Relaxed structures from a DFT study of chd adsorbed on Ir(111) precovered with 1.9 (Cp) per nm²

They can include metastable forms and reference structures, such as a clean host or a free molecule. Learned potentials proposed many of the starting structures, and made any amorphous part.

A slab (C21H23Ir150), relaxed in rev-vdW-DF2 with the first 100 atoms held:
194
Lattice="13.643 0 0 -6.8215 11.8152 0 0 0 27.5" pbc="T T F"
Ir 1.364 0.788 6
Ir 4.093 0.788 6
Ir 6.821 0.788 6
Ir 9.55 0.788 6
Ir 12.279 0.788 6
Ir 0 3.151 6
Ir 2.729 3.151 6
Ir 5.457 3.151 6
Ir 8.186 3.151 6
Ir 10.914 3.151 6
Ir -1.364 5.514 6
Ir 1.364 5.514 6
Ir 4.093 5.514 6
Ir 6.822 5.514 6
Ir 9.55 5.514 6
Ir -2.729 7.877 6
Ir 0 7.877 6
Ir 2.729 7.877 6
Ir 5.457 7.877 6
Ir 8.186 7.877 6
Ir -4.093 10.24 6
Ir -1.364 10.24 6
Ir 1.364 10.24 6
Ir 4.093 10.24 6
Ir 6.822 10.24 6
Ir 0 0 8.228
Ir 2.729 0 8.228
Ir 5.457 0 8.228
Ir 8.186 0 8.228
Ir 10.914 0 8.228
Ir -1.364 2.363 8.228
Ir 1.364 2.363 8.228
Ir 4.093 2.363 8.228
Ir 6.822 2.363 8.228
Ir 9.55 2.363 8.228
Ir -2.729 4.726 8.228
Ir 0 4.726 8.228
Ir 2.729 4.726 8.228
Ir 5.457 4.726 8.228
Ir 8.186 4.726 8.228
Ir -4.093 7.089 8.228
Ir -1.364 7.089 8.228
Ir 1.364 7.089 8.228
Ir 4.093 7.089 8.228
Ir 6.821 7.089 8.228
Ir -5.457 9.452 8.228
Ir -2.729 9.452 8.228
Ir 0 9.452 8.228
Ir 2.729 9.452 8.228
Ir 5.457 9.452 8.228
Ir 0 1.575 10.456
Ir 2.729 1.575 10.456
Ir 5.457 1.575 10.456
Ir 8.186 1.575 10.456
Ir 10.914 1.575 10.456
Ir -1.364 3.938 10.456
Ir 1.364 3.938 10.456
Ir 4.093 3.938 10.456
Ir 6.822 3.938 10.456
Ir 9.55 3.938 10.456
Ir -2.729 6.301 10.456
Ir 0 6.301 10.456
Ir 2.729 6.301 10.456
Ir 5.457 6.301 10.456
Ir 8.186 6.301 10.456
Ir -4.093 8.665 10.456
Ir -1.364 8.665 10.456
Ir 1.364 8.665 10.456
Ir 4.093 8.665 10.456
Ir 6.821 8.665 10.456
Ir -5.457 11.027 10.456
Ir -2.729 11.027 10.456
Ir 0 11.027 10.456
Ir 2.729 11.027 10.456
Ir 5.457 11.027 10.456
Ir 1.364 0.788 12.684
Ir 4.093 0.788 12.684
Ir 6.821 0.788 12.684
Ir 9.55 0.788 12.684
Ir 12.279 0.788 12.684
Ir 0 3.151 12.684
Ir 2.729 3.151 12.684
Ir 5.457 3.151 12.684
Ir 8.186 3.151 12.684
Ir 10.914 3.151 12.684
Ir -1.364 5.514 12.684
Ir 1.364 5.514 12.684
Ir 4.093 5.514 12.684
Ir 6.822 5.514 12.684
Ir 9.55 5.514 12.684
Ir -2.729 7.877 12.684
Ir 0 7.877 12.684
Ir 2.729 7.877 12.684
Ir 5.457 7.877 12.684
Ir 8.186 7.877 12.684
Ir -4.093 10.24 12.684
Ir -1.364 10.24 12.684
Ir 1.364 10.24 12.684
Ir 4.093 10.24 12.684
Ir 6.822 10.24 12.684
Ir -0.001 0.006 14.912
Ir -1.35 2.368 14.934
Ir 1.351 2.354 14.899
Ir 4.089 2.376 14.914
Ir 6.825 2.366 14.911
Ir 9.549 2.357 14.9
Ir -2.722 4.726 14.903
Ir -0.005 4.729 14.897
Ir 2.744 4.718 14.9
Ir 5.452 4.729 14.905
Ir 8.181 4.723 14.891
Ir -4.084 7.075 14.917
Ir -1.371 7.067 14.93
Ir 1.36 7.089 14.904
Ir 4.104 7.088 14.904
Ir 6.802 7.09 14.909
Ir -2.726 9.447 14.882
Ir -5.458 9.469 14.906
Ir 0.005 9.469 14.902
Ir 2.73 9.474 14.907
Ir 5.455 9.461 14.895
Ir -4.107 11.809 14.899
Ir -1.349 11.806 14.912
Ir 1.365 11.813 14.909
Ir 4.093 11.809 14.928
Ir 2.741 1.577 17.043
Ir 5.421 1.555 17.033
Ir 10.908 1.614 17.039
Ir 1.372 3.934 17.041
Ir 2.702 6.322 17.038
Ir 8.185 6.315 17.042
Ir 1.364 8.634 17.045
Ir 8.188 1.599 17.135
Ir 6.835 3.946 17.138
Ir 9.525 3.934 17.054
Ir -1.355 3.973 17.147
Ir -4.091 8.679 17.056
Ir -1.374 8.676 17.062
Ir 4.097 8.672 17.06
Ir 6.82 8.652 17.052
Ir -2.731 11.001 17.063
Ir 5.456 11.006 17.136
Ir 0.029 6.295 17.182
Ir -0.004 1.599 17.269
Ir 4.073 3.92 17.274
Ir -2.786 6.335 17.292
Ir 5.455 6.336 17.278
Ir -5.433 11.002 17.284
Ir -0.04 11.024 17.286
Ir 2.738 11.021 17.275
C 8.174 1.031 19.185
C 6.33 4.231 19.187
C -1.279 4.677 19.182
C -0.153 5.683 19.224
C 5.961 11.306 19.189
C 6.989 0.119 19.272
C 9.358 0.123 19.265
C 12.979 0.975 19.261
C 0.743 1.277 19.308
C 4.95 3.654 19.268
C 3.981 4.717 19.307
C -2.61 5.303 19.273
C 6.128 5.712 19.272
C 4.721 6.011 19.31
H -1.51 8.433 19.274
C 0.613 10.567 19.32
C 2.102 10.569 19.317
C 7.341 10.736 19.277
C -5.336 11.802 19.315
C -2.798 6.71 19.443
H 10.185 4.634 19.469
H 0.793 5.171 19.471
H 6.035 0.453 19.683
H 10.305 0.472 19.674
H 12.214 1.637 19.671
H 4.769 2.66 19.681
H 6.899 6.37 19.679
H -3.809 7.03 19.716
H 7.522 9.739 19.681
H 8.182 1.915 19.835
H 1.163 2.18 19.754
H -1.152 3.788 19.824
H 7.098 3.796 19.84
H 2.993 4.627 19.762
H 4.295 6.912 19.753
H 0.047 9.76 19.784
H 2.676 9.754 19.763
H 5.201 10.858 19.844
H -4.34 11.714 19.751
C -1.687 7.581 19.984
C -0.386 6.815 20.222
H 0.477 7.5 20.219
H -2.032 8.062 20.918
H -0.43 6.359 21.233

A slab (C21H23Ir150), relaxed in rev-vdW-DF2 with the first 100 atoms held:
194
Lattice="13.643 0 0 -6.8215 11.8152 0 0 0 27.5" pbc="T T F"
Ir 1.364 0.788 6
Ir 4.093 0.788 6
Ir 6.821 0.788 6
Ir 9.55 0.788 6
Ir 12.279 0.788 6
Ir 0 3.151 6
Ir 2.729 3.151 6
Ir 5.457 3.151 6
Ir 8.186 3.151 6
Ir 10.914 3.151 6
Ir -1.364 5.514 6
Ir 1.364 5.514 6
Ir 4.093 5.514 6
Ir 6.822 5.514 6
Ir 9.55 5.514 6
Ir -2.729 7.877 6
Ir 0 7.877 6
Ir 2.729 7.877 6
Ir 5.457 7.877 6
Ir 8.186 7.877 6
Ir -4.093 10.24 6
Ir -1.364 10.24 6
Ir 1.364 10.24 6
Ir 4.093 10.24 6
Ir 6.822 10.24 6
Ir 0 0 8.228
Ir 2.729 0 8.228
Ir 5.457 0 8.228
Ir 8.186 0 8.228
Ir 10.914 0 8.228
Ir -1.364 2.363 8.228
Ir 1.364 2.363 8.228
Ir 4.093 2.363 8.228
Ir 6.822 2.363 8.228
Ir 9.55 2.363 8.228
Ir -2.729 4.726 8.228
Ir 0 4.726 8.228
Ir 2.729 4.726 8.228
Ir 5.457 4.726 8.228
Ir 8.186 4.726 8.228
Ir -4.093 7.089 8.228
Ir -1.364 7.089 8.228
Ir 1.364 7.089 8.228
Ir 4.093 7.089 8.228
Ir 6.821 7.089 8.228
Ir -5.457 9.452 8.228
Ir -2.729 9.452 8.228
Ir 0 9.452 8.228
Ir 2.729 9.452 8.228
Ir 5.457 9.452 8.228
Ir 0 1.575 10.456
Ir 2.729 1.575 10.456
Ir 5.457 1.575 10.456
Ir 8.186 1.575 10.456
Ir 10.914 1.575 10.456
Ir -1.364 3.938 10.456
Ir 1.364 3.938 10.456
Ir 4.093 3.938 10.456
Ir 6.822 3.938 10.456
Ir 9.55 3.938 10.456
Ir -2.729 6.301 10.456
Ir 0 6.301 10.456
Ir 2.729 6.301 10.456
Ir 5.457 6.301 10.456
Ir 8.186 6.301 10.456
Ir -4.093 8.665 10.456
Ir -1.364 8.665 10.456
Ir 1.364 8.665 10.456
Ir 4.093 8.665 10.456
Ir 6.821 8.665 10.456
Ir -5.457 11.027 10.456
Ir -2.729 11.027 10.456
Ir 0 11.027 10.456
Ir 2.729 11.027 10.456
Ir 5.457 11.027 10.456
Ir 1.364 0.788 12.684
Ir 4.093 0.788 12.684
Ir 6.821 0.788 12.684
Ir 9.55 0.788 12.684
Ir 12.279 0.788 12.684
Ir 0 3.151 12.684
Ir 2.729 3.151 12.684
Ir 5.457 3.151 12.684
Ir 8.186 3.151 12.684
Ir 10.914 3.151 12.684
Ir -1.364 5.514 12.684
Ir 1.364 5.514 12.684
Ir 4.093 5.514 12.684
Ir 6.822 5.514 12.684
Ir 9.55 5.514 12.684
Ir -2.729 7.877 12.684
Ir 0 7.877 12.684
Ir 2.729 7.877 12.684
Ir 5.457 7.877 12.684
Ir 8.186 7.877 12.684
Ir -4.093 10.24 12.684
Ir -1.364 10.24 12.684
Ir 1.364 10.24 12.684
Ir 4.093 10.24 12.684
Ir 6.822 10.24 12.684
Ir 0.004 -0.001 14.911
Ir 2.735 0.012 14.917
Ir -1.353 2.36 14.889
Ir 1.371 2.361 14.906
Ir 4.08 2.352 14.904
Ir 6.822 2.38 14.901
Ir 9.553 2.374 14.899
Ir 0.02 4.726 14.918
Ir 2.719 4.724 14.906
Ir 5.466 4.718 14.923
Ir 8.185 4.723 14.909
Ir 10.904 4.708 14.909
Ir -1.369 7.095 14.901
Ir 1.366 7.1 14.893
Ir 4.095 7.109 14.908
Ir 6.825 7.103 14.923
Ir 9.543 7.082 14.89
Ir -2.712 9.437 14.92
Ir 2.727 9.435 14.922
Ir 5.458 9.449 14.911
Ir 8.169 9.439 14.913
Ir -0.01 9.451 14.918
Ir -1.354 11.805 14.896
Ir 1.359 11.812 14.902
Ir 4.104 11.809 14.89
Ir 8.187 1.55 17.041
Ir -1.372 3.941 17.045
Ir 4.106 3.948 17.048
Ir -2.718 6.295 17.043
Ir 5.424 6.285 17.037
Ir -5.42 11.003 17.039
Ir 2.73 11.067 17.025
Ir -0.014 1.579 17.137
Ir 5.461 1.555 17.057
Ir 10.932 1.572 17.052
Ir 0.002 6.295 17.052
Ir 2.711 6.316 17.065
Ir 8.214 6.305 17.14
Ir -4.107 8.651 17.064
Ir -2.719 11.033 17.059
Ir 5.453 11.059 17.128
Ir 1.342 8.683 17.156
Ir 0.017 11.05 17.188
Ir 2.75 1.555 17.282
Ir 6.793 3.931 17.276
Ir 9.586 3.912 17.265
Ir 1.359 3.973 17.281
Ir -1.422 8.637 17.291
Ir 4.065 8.666 17.262
Ir 6.842 8.662 17.308
C 0.488 1.866 19.189
C 8.268 5.689 19.189
C 0.765 9.109 19.187
C 4.238 9.637 19.247
C 5.437 10.525 19.18
C 0.463 10.591 19.229
C 1.866 1.285 19.272
C 2.838 2.346 19.316
C 0.692 3.347 19.274
C 7.451 3.433 19.303
C 8.94 3.389 19.296
C 2.1 3.641 19.316
C 9.424 4.743 19.265
C 7.052 4.816 19.273
C 6.138 8.241 19.333
C -0.448 8.275 19.272
C 4.651 8.262 19.317
C 6.606 9.6 19.285
H -2.591 10.823 19.282
C -1.76 8.824 19.437
H -0.298 7.206 19.475
H 1.374 11.161 19.477
H 3.287 10.006 19.632
H 2.043 0.291 19.686
H 9.492 2.547 19.715
H -0.078 4.004 19.681
H 10.386 5.053 19.677
H 6.109 5.176 19.689
H -2.546 8.112 19.709
H 7.559 9.923 19.709
H -0.284 1.435 19.838
H 3.828 2.253 19.764
H 6.861 2.632 19.752
H 2.526 4.543 19.757
H 6.677 7.435 19.822
H 4.061 7.464 19.772
H 1.587 8.755 19.833
H 5.43 11.418 19.817
H 8.331 6.562 19.851
C -1.952 10.222 19.984
H 6.021 0.231 20.226
C -0.635 10.956 20.228
H -2.541 10.163 20.918
H -0.263 10.688 21.239

A slab (C21H23Ir150), relaxed in rev-vdW-DF2 with the first 100 atoms held:
194
Lattice="13.643 0 0 -6.8215 11.8152 0 0 0 27.5" pbc="T T F"
Ir 1.364 0.788 6
Ir 4.093 0.788 6
Ir 6.821 0.788 6
Ir 9.55 0.788 6
Ir 12.279 0.788 6
Ir 0 3.151 6
Ir 2.729 3.151 6
Ir 5.457 3.151 6
Ir 8.186 3.151 6
Ir 10.914 3.151 6
Ir -1.364 5.514 6
Ir 1.364 5.514 6
Ir 4.093 5.514 6
Ir 6.822 5.514 6
Ir 9.55 5.514 6
Ir -2.729 7.877 6
Ir 0 7.877 6
Ir 2.729 7.877 6
Ir 5.457 7.877 6
Ir 8.186 7.877 6
Ir -4.093 10.24 6
Ir -1.364 10.24 6
Ir 1.364 10.24 6
Ir 4.093 10.24 6
Ir 6.822 10.24 6
Ir 0 0 8.228
Ir 2.729 0 8.228
Ir 5.457 0 8.228
Ir 8.186 0 8.228
Ir 10.914 0 8.228
Ir -1.364 2.363 8.228
Ir 1.364 2.363 8.228
Ir 4.093 2.363 8.228
Ir 6.822 2.363 8.228
Ir 9.55 2.363 8.228
Ir -2.729 4.726 8.228
Ir 0 4.726 8.228
Ir 2.729 4.726 8.228
Ir 5.457 4.726 8.228
Ir 8.186 4.726 8.228
Ir -4.093 7.089 8.228
Ir -1.364 7.089 8.228
Ir 1.364 7.089 8.228
Ir 4.093 7.089 8.228
Ir 6.821 7.089 8.228
Ir -5.457 9.452 8.228
Ir -2.729 9.452 8.228
Ir 0 9.452 8.228
Ir 2.729 9.452 8.228
Ir 5.457 9.452 8.228
Ir 0 1.575 10.456
Ir 2.729 1.575 10.456
Ir 5.457 1.575 10.456
Ir 8.186 1.575 10.456
Ir 10.914 1.575 10.456
Ir -1.364 3.938 10.456
Ir 1.364 3.938 10.456
Ir 4.093 3.938 10.456
Ir 6.822 3.938 10.456
Ir 9.55 3.938 10.456
Ir -2.729 6.301 10.456
Ir 0 6.301 10.456
Ir 2.729 6.301 10.456
Ir 5.457 6.301 10.456
Ir 8.186 6.301 10.456
Ir -4.093 8.665 10.456
Ir -1.364 8.665 10.456
Ir 1.364 8.665 10.456
Ir 4.093 8.665 10.456
Ir 6.821 8.665 10.456
Ir -5.457 11.027 10.456
Ir -2.729 11.027 10.456
Ir 0 11.027 10.456
Ir 2.729 11.027 10.456
Ir 5.457 11.027 10.456
Ir 1.364 0.788 12.684
Ir 4.093 0.788 12.684
Ir 6.821 0.788 12.684
Ir 9.55 0.788 12.684
Ir 12.279 0.788 12.684
Ir 0 3.151 12.684
Ir 2.729 3.151 12.684
Ir 5.457 3.151 12.684
Ir 8.186 3.151 12.684
Ir 10.914 3.151 12.684
Ir -1.364 5.514 12.684
Ir 1.364 5.514 12.684
Ir 4.093 5.514 12.684
Ir 6.822 5.514 12.684
Ir 9.55 5.514 12.684
Ir -2.729 7.877 12.684
Ir 0 7.877 12.684
Ir 2.729 7.877 12.684
Ir 5.457 7.877 12.684
Ir 8.186 7.877 12.684
Ir -4.093 10.24 12.684
Ir -1.364 10.24 12.684
Ir 1.364 10.24 12.684
Ir 4.093 10.24 12.684
Ir 6.822 10.24 12.684
Ir 8.178 0 14.899
Ir -1.354 2.359 14.891
Ir 1.357 2.37 14.922
Ir 4.091 2.374 14.9
Ir 6.817 2.384 14.907
Ir 9.549 2.367 14.895
Ir 0.019 4.72 14.905
Ir 2.725 4.728 14.914
Ir 5.462 4.717 14.922
Ir 8.182 4.73 14.906
Ir 10.911 4.72 14.893
Ir -1.362 7.096 14.905
Ir 1.376 7.091 14.926
Ir 4.075 7.082 14.914
Ir 6.832 7.079 14.914
Ir 9.536 7.087 14.897
Ir -2.707 9.443 14.912
Ir 2.719 9.444 14.893
Ir -5.459 9.469 14.902
Ir -0.008 9.451 14.924
Ir 5.454 9.462 14.903
Ir -4.102 11.806 14.911
Ir -1.354 11.812 14.898
Ir 4.106 11.803 14.907
Ir 6.823 11.809 14.909
Ir 2.758 1.554 17.035
Ir 8.188 1.564 17.047
Ir 10.895 1.586 17.042
Ir -2.715 6.305 17.039
Ir -0.036 6.289 17.031
Ir 5.452 6.338 17.034
Ir 6.816 8.65 17.04
Ir 2.736 11.039 17.046
Ir -0.026 1.578 17.137
Ir 5.455 1.565 17.067
Ir -1.377 3.929 17.055
Ir 4.094 3.903 17.128
Ir 9.586 3.917 17.132
Ir -4.103 8.665 17.051
Ir 4.068 8.669 17.069
Ir -2.726 11.04 17.056
Ir 1.364 8.719 17.161
Ir 0.017 11.063 17.182
Ir 1.331 3.934 17.269
Ir 6.815 3.922 17.297
Ir 2.738 6.332 17.296
Ir 8.196 6.328 17.265
Ir -1.412 8.649 17.291
Ir -5.435 11.016 17.281
Ir 5.421 11.013 17.277
C -0.029 0.991 19.191
C 3.573 4.128 19.178
C 9.142 4.218 19.18
C 8.961 5.701 19.249
C 0.758 9.165 19.189
C 0.462 10.644 19.224
C 1.165 0.087 19.273
C 12.436 0.072 19.274
C 2.172 3.617 19.251
C 7.761 3.657 19.28
C 1.254 4.722 19.31
C 6.809 4.733 19.329
C 3.446 5.613 19.275
C 2.057 5.978 19.326
C 7.56 6.018 19.316
C -0.46 8.335 19.274
C 6.064 10.521 19.312
C 7.554 10.53 19.312
H -2.591 10.902 19.262
C -1.77 8.896 19.428
H -0.337 7.269 19.496
H 1.382 11.202 19.465
H 9.749 6.349 19.637
H 2.116 0.421 19.691
H 11.479 0.407 19.678
H 1.961 2.635 19.67
H 7.577 2.664 19.693
H 4.241 6.243 19.678
H -2.556 8.191 19.716
H 5.492 9.699 19.744
H -0.051 1.873 19.843
H 4.298 3.614 19.82
H 9.923 3.771 19.806
H 0.257 4.669 19.75
H 5.846 4.658 19.824
H 1.699 6.877 19.822
H 7.153 6.921 19.776
H 1.592 8.844 19.835
H -5.512 9.719 19.76
C -1.957 10.299 19.966
H 6.025 0.303 20.197
C -0.638 11.027 20.212
H -2.55 10.246 20.899
H -0.274 10.766 21.228
